## LaPd4In2 [I4/mmm]
r²SCAN results
electrical resistivity along the a axis at 300 K: 15 μΩ·cm
electrical resistivity along the c axis at 300 K: 17 μΩ·cm

## YbAuBi [P63mc, hexagonal]
r²SCAN results
electrical resistivity along the a axis at 300 K: 77 μΩ·cm
electrical resistivity along the c axis at 300 K: 110 μΩ·cm

## Y3Ni2Ga7 [Cmmm, orthorhombic]
r²SCAN results
electrical resistivity along the a axis at 300 K: 24 μΩ·cm
electrical resistivity along the b axis at 300 K: 83 μΩ·cm
electrical resistivity along the c axis at 300 K: 25 μΩ·cm

## SrAu5 [P6/mmm, hexagonal]
PBEsol + spin-orbit coupling results
electrical resistivity along the a axis at 300 K: 24 μΩ·cm
electrical resistivity along the c axis at 300 K: 9.4 μΩ·cm